Simulation summary

When Co8 Ga7 Ge5 (P3m1, no. 156) is calculated with DFT (r2SCAN), the shear modulus is 77 GPa and the Young's modulus is 200 GPa.
We ran DFT (r2SCAN) on Al31 Ir32 Zn1 (R3m, no. 160) and found that its bulk modulus is 247 GPa.